compound & space group & case & method & remark & result \\
\hline
Lu2Ir5B4 & Fmmm & - & r2SCAN & - & bulk modulus 236 GPa \\
Hf12Sn3TcO32 & C2 & - & r2SCAN & the magnetic order is undecided & magnetic moment 0.06 μB/atom \\
RhNb9S20 & P-1 & - & r2SCAN+rVV10 & - & formation energy -1.12 eV/atom \\
LaAg2Zn3 & P6/mmm & - & r2SCAN & - & magnetic moment 0.00 μB/atom \\
Nb8Os & I4/mmm & - & r2SCAN & 63% if the elements aren't told apart & share of the equilibrium shape on its main form of face 40 % \\
Mn4FeGe3 & P-6c2 & - & r2SCAN & - & volume 13.9 Å³/atom \\
tri-alpha-PbO2-type ZnTa2O6 & - & - & a search for hops corrected in HSE06 (with a learned potential, which alone relaxed some or all structures) & - & migration barrier for O by vacancies along the easiest path, by HSE06 1.47 eV \\
Li5Ir3 & Fmmm & - & r2SCAN & - & volume 13.5 Å³/atom \\
DyTaC2 & R-3m & - & RPA on RPBE's orbitals, for r2SCAN's lowest face & - & surface energy by the RPA 1.61 J/m² \\
Ag8Hg3Ge4MoO16 & C2 & - & r2SCAN & - & shear modulus 13 GPa; Young's modulus 36 GPa \\
Nb4GaC2 & Cmcm & (023) slab & r2SCAN & - & surface energy 2.40 J/m2 \\
CuNbN2 & R-3m & - & HSE06 & - & complexity factor of the electrons in HSE06 4.2; electron mass in HSE06, in the lightest direction 0.37 mₑ; electron mass in HSE06, in the heaviest direction 0.47 mₑ; least vertical distance from the electrons' band to the next, near its edge, in HSE06 2.38 eV; assured complexity factor of the electrons in HSE06 4.2; assured density-of-states mass of the electrons in HSE06 1.04 mₑ \\
Mn4N3 & I4/mmm & - & r2SCAN & - & formation energy -0.56 eV/atom \\
Ca2PdIn8 & P4/mmm & - & r2SCAN & - & bulk modulus 51 GPa \\
InGeSe & R-3m & - & HSE06 & - & formation energy -0.42 eV/atom \\
HoCo2Ge2 & I4/mmm & (001) slab & r2SCAN & - & adsorption energy of whole H2 in r2SCAN -0.16 eV \\
Zr6Pd7Al16 & Fm-3m & neutral palladium vacancy & r2SCAN & - & change of the net moment by a vacancy 0.00 μB \\
YSc2N3 & P-3m1 & - & r2SCAN+rVV10 & - & formation energy -2.13 eV/atom \\
UFeRh2 & Fm-3m & - & r2SCAN & - & density 12.52 g/cm³; energy above competing phases 216 meV/atom; cohesive energy 5.55 eV/atom; states at Fermi level 0.96 per eV per atom \\
TiFeGe2 & Pbam & dilute Mg impurity & r2SCAN & - & heat of solution of Mg 0.02 eV; heat of solution of Mg at saturation 0.54 eV; change of volume by one atom of Mg 2.9 Å³ \\
Ag2S & Cmcm & - & G0W0 from r2SCAN (with r2SCAN's spin-orbit coupling added) & - & calculated excess of the least direct gap over the band gap by G0W0 with spin-orbit coupling 0.12 eV \\
La7Cu16CoO32 & P1 & - & HSE06 & - & volume 11.7 Å³/atom \\
BeTe & F-43m & - & r2SCAN+rVV10 & - & formation energy -0.46 eV/atom \\
Hf3Nb2Al3 & P63/mcm & - & r2SCAN & - & bulk modulus 134 GPa \\
Rb2Cu2ZrTe4 & C222 & - & r2SCAN+rVV10 & - & magnetic moment 0.00 μB/atom \\
Ti4Ta2Nb5 & P-1 & (03-1) slab & r2SCAN & - & work function 4.45 eV \\
Na4AgCl5 & I4/m & - & r2SCAN+rVV10 & - & shear modulus 16 GPa; Young's modulus 42 GPa \\
Ca2V3O8 & C2/m & ion: Cu, by: interstitial, directions: 1 & a learned potential (on structures that it relaxed and DFT didn't) & - & migration barrier for interstitial Cu along the easiest path, by a learned potential 0.46 eV \\
Ag2BeSiSe4 & I-4 & - & HSE06 & - & calculated least direct gap 2.44 eV; calculated band gap with spin-orbit coupling 2.39 eV \\
CsDyMgTe3 & Cmcm & - & r2SCAN+rVV10 & - & formation energy -1.46 eV/atom \\
HfPt4Zn3 & Pmma & - & r2SCAN & - & volume 15.2 Å³/atom \\
Fe47ZnGe16 & I4/mmm & - & r2SCAN & - & largest atomic moment 2.76 μB; magnetisation 1.81 T; size of the spin polarisation at Fermi level 1 %; lead of parallel spins over the best other order 69 meV per magnetic atom \\